First-principles data

Formula, Symmetry, Case, Method, Remark, Result
rutile GeO2, -, C interstitial, DD-RSH-CAM, a further charge may be stable; a lower state may be missing; this method missed its lab check, highest stable charge 4 e; lowest stable charge 0.00 e
ferroelectric orthorhombic HfO2, -, "complex formed by Si on the Hf site and the H interstitial, charge -1, C1 symmetry, local vibrational mode: the 2nd highest of 6, a bend or wag of H across its bond to Si", r2SCAN, -, harmonic wavenumber 974 cm-1
SiMe3Cl adsorbed on amorphous SiO2 with 4.1 OH per nm², -, "coverage 0.69 × 10¹⁴ cm⁻², molecular state", rev-vdW-DF2//r²SCAN+rVV10, "the same calculation in r2SCAN+rVV10 missed its lab check; one small patch, and a learned potential made the glass; the surface is metastable, as it has a lower form", adsorption energy (negative if bound) -0.82 eV
hydrogenated amorphous silicon carbonitride (SiCN:H) with 39% H (modelled as Si36N22C28H54), -, "reaction Si-H + HBr → Si-Br + H2 of one molecule with one Si-H bond, at one 1.5 Å bond picked for a low transition state, with the attacked Si bonded to 1 H, 1 N and 2 C, and the leaving H to 1 Si", r²SCAN+rVV10, the glass is a bond-switching model; the highest of 2 saddles, zero-point correction to the transition-state energy (relative to the free gas and the empty glass) 0.00 eV
ZrO2 with an amorphous structure, -, "reaction Zr-O + NH3 → Zr-NH2 + H-O of one molecule with one Zr-O bond, averaged over 2 representative bonds", r²SCAN+rVV10, "barely checked against measurements; a learned potential made the glass; probably about 0.2 eV too low, to judge by coupled cluster on molecules; the search is unsure in glasses with a metal; the molecule may have easier ways to react; at some sites the attacked bond doesn't fully break; at some sites it includes a lasting rearrangement of the glass", transition-state energy (relative to the free gas and the empty glass) 2.66 eV
(212) twin boundary in rutile TiO2, -, -, r2SCAN, not checked against measurements; may depend on the cell's size, grain boundary energy 0.836 J/m²; excess volume per area 0.03 Å
aqueous cleavage of the Al-N bond of [Al(OH)3-NH2]⁻ (a cluster model of AlN in an alkali) by acid hydrolysis with H3O⁺, -, "hydrolysis reaction, 3 additional explicit waters, etchant concentration 1 mol/L", DLPNO-CCSD(T)/CBS//B3LYP-D4 plus ωB97M-V/SMD solvation, "this method missed its lab check; the change with temperature is unreliable; the metal has fewer neighbors than in many solids, so may react far more easily than its film; the metal may hold too few waters; ωB97M-V's barriers on metals are below measured ones", "log10 of the Eyring rate per bond in s⁻¹ (80 °C, 1 mol/L of etchant) 8.5; log10 of the Eyring rate per bond in s⁻¹ (160 °C, 1 mol/L of etchant) 9.5"
bare TiN(100), -, "reaction [C4H9S]* + RuCp2 → C5H5* + [C4H9S]Ru(C5H5) (RuCp2 = bis(cyclopentadienyl)ruthenium) at a full inhibitor layer of butanethiol (bound by BuSH → C4H9S* + ½ H2; 5.6 per nm²), 1.78 nm² cell", rev-vdW-DF2//r²SCAN+rVV10, "not checked against measurements; from a constrained structure, not a true saddle; the reference layer relaxed to a lower form", transition-state energy (relative to the separated reactants) 6.81 eV; activation barrier (from the adsorbed state) 7.20 eV
TaN, "P-6m2, no. 187", "C interstitial, another low-lying site, C displaces N and occupies its site, adjacent to 6 Ta (host N off the lattice sites), 0.03 Å from the nearest ideal N site", r2SCAN, -, Bader charge of C -1.70 e; Bader volume of C 10.7 Å³
cyclo[CH(SiI)CHCHCHCH]_ads → cyclo[CH(Si)CHCHCHCH]_ads + I_ads at the Ni/Si-terminated NiSi(111) surface, -, -, rev-vdW-DF2, not checked against measurements, reaction energy (each species adsorbed separately) -0.63 eV
AlN(0001) with 0.75 ML NH2 + 0.25 ML NH3 on the surface Al atoms, -, "full inhibitor layer of butylphosphonic acid (bound by BuPO3H2 → PC4H10O3* + H*), 4.0 molecules per nm² in a 1.00 nm² surface cell", optB88-vdW//r²SCAN+rVV10, r2SCAN+rVV10 missed its lab check on layers' densities and losses; the polar slab has an unscreened field; this layer may not form, mean reaction energy per molecule -1.77 eV; reaction energy of putting back the most weakly held molecule -2.31 eV
a Si dangling bond (backed by three C) near the interface of nitrided SiO2 on the polar faces of 4H-SiC, -, "0.7 Å into the 4H-SiC from interface 1, the Si face, (0001), of 4H-SiC against nitrided SiO2, total charge 0, reaction: Si• + HF → Si-F + H", HSE06, one path at one site in one model; the products have a lower arrangement; not checked against measurements, reverse barrier 1.06 eV